electron-induced dipolar dissociation of gaseous RhCl(CO)<sub>2</sub> into Cl⁻ and Rh(CO)<sub>2</sub>⁺ by r2SCAN-D4//ωB97X-D3(BJ) (remark: not checked against measurements; a ground state's spin is unsure) → thermochemical threshold energy at 0 K 8.25 eV
normally bonded Si-Si pair near the interface between SiO<sub>2</sub> and the (001) face of Si<sub>0.75</sub>Ge<sub>0.25</sub> constrained to the Si in-plane lattice parameter, 1.6 Å into the Si0.75Ge0.25 from interface 1, total charge 0, reaction: Si-Si + HF → Si-F + H-Si by r2SCAN+rVV10 (remark: one path at one site in one model; not checked against measurements) → forward barrier 1.94 eV
(101) face of alpha-cristobalite SiO<sub>2</sub> carrying 4.9 hydroxyls per square nanometre as single silanols, C atom (in C2H5Zn; bonded to 3 H and C) of the adsorbed product of the step O-SiMe3* + ZnEt2 → O-ZnEt* + SiMe3Et (earlier: SiMe3(NMe2) binds at O-H and loses NMe2 as HNMe2), coverage 0.61 per nm² by PBEsol ΔSCF on r2SCAN+rVV10 geometries (remark: its lab check passed, but had no case like this; the product may have lower forms) → core-level C 1s binding energy (from the vacuum level of the adsorbate-free surface, calibrated to one measured line) 290.15 eV
O interstitial in amorphous In-Ga-Zn-O (In:Ga:Zn = 1:2:1), at a site where it rests at charge 0 as a peroxide ion, with O bonded to Ga at 1.91 Å, Ga at 2.11 Å, and O bonded to Ga at 1.95 Å, Zn at 2.03 Å, Fermi level at the conduction band minimum, against ½O2 by DD-PBE0 (remark: a learned potential made the glass; not checked against measurements, and a related check on crystals missed; one site in one model) → formation energy (charge 0) 0.71 eV
Co at the Ru/TiN coincidence phase boundary, (0001) plane of Ru against the Ti-terminated (111) plane of TiN, one solute atom per 1.01 nm², matched at 16:13 surface cells, rotated by 13.9°, TiN strained by 0.3% and 0.3% by DFT (PBEsol) (remark: not checked against measurements; an idealized interface, with no sites tried inside the TiN) → segregation energy from a substitutional site in bulk Ru (negative if bound) (most stable site) -0.42 eV
La<sub>3</sub>Cu<sub>4</sub>P<sub>4</sub>O<sub>2</sub> in I4/mmm, r2SCAN structure by DFT (PBEsol) → product ρλ of resistivity and mean free path (constant mean free path, along a) 23.1 ×10⁻¹⁶ Ω m², product ρλ of resistivity and mean free path (constant mean free path, along c) 126 ×10⁻¹⁶ Ω m², product ρλ of resistivity and mean free path (constant mean free path, from the conductivity's mean over directions) 31.8 ×10⁻¹⁶ Ω m²
wurtzite-structure GaN, (0001) film at +3% biaxial strain by r2SCAN+rVV10 → mean Born effective charge of Ga (perpendicular to c) 2.68 e, mean Born effective charge of Ga (along c) 2.78 e, mean Born effective charge of N (perpendicular to c) -2.68 e, mean Born effective charge of N (along c) -2.78 e
bare (-111) surface of the monoclinic polymorph of HfO<sub>2</sub>, ordered monolayer of the sulfonic acid C8H18O3S (R-SO3H → RSO3* + H*, R = octyl, H* on a surface anion), 2.29 molecules per nm², 1 per cell by rev-vdW-DF2 → number of gauche bonds in the tails 0 per cell, mean number of bonds to the surface 2 per molecule, mean bond length from the molecule's O to the surface's Hf 2.21 Å
hydrogenated amorphous silicon carbonitride (SiCN:H) with 39% H (modelled as Si36N22C28H54), reaction Si-N + HBr → Si-Br + H-N of one molecule with one Si-N bond, at one 1.76 Å bond picked as typical, with the attacked Si bonded to 1 H, 1 N and 2 C, and the leaving N to 3 Si at angles of 106° and 117° to the bond by r2SCAN+rVV10 (remark: this method missed its lab check on reaction energies; the glass is a bond-switching model) → reaction energy (from the free gas and the empty glass, negative if favourable) -0.99 eV
bare W(110), reaction Mo(cht)(CO)3 → C10H7MoO3* + H* (by C-H scission; Mo(cht)(CO)3 = tricarbonyl(cycloheptatriene)molybdenum) at a full inhibitor layer of 3-hexyne (bound by hexyne → C6H9* + ½ H2; 3.4 per nm²), less one molecule per cell,, 1.48 nm² cell by r2SCAN+rVV10 (remark: not checked against measurements; other bonds change too; the top may be a constrained point on the way into the layer) → transition-state energy (relative to the separated reactants) 0.43 eV, shift of the transition-state energy by the inhibitor (inhibited less uninhibited surface, each at its best site) 6.54 eV
isolated Ir adatom on Co(0001) under 1.5% biaxial tensile strain by transition-state theory on RPBE (remark: not checked against measurements; only a scale, as the barrier is under 3 kT) → rate per path of hopping in the easiest direction (400 °C) 1.4e+11 s⁻¹
MgO in Fm-3m, recoiling O atom, bonded to 6 Mg, 184-atom cell at 0 K, kicked about 3° off [110], 44° from pointing at a bonded neighbour, on a line that passes 0.2 Å from the O atom 3.0 Å ahead, one trajectory after a recoil of 20.6 eV by r2SCAN molecular dynamics → potential energy over the perfect crystal's (at 2.87 fs) 1.36 eV, potential energy over the perfect crystal's (at 3.61 fs) 2.18 eV, potential energy over the perfect crystal's (at 5.95 fs) 5.78 eV, potential energy over the perfect crystal's (at 8.65 fs) 9.83 eV, potential energy over the perfect crystal's (at 13.38 fs) 11.48 eV, potential energy over the perfect crystal's (at 18.23 fs) 11.47 eV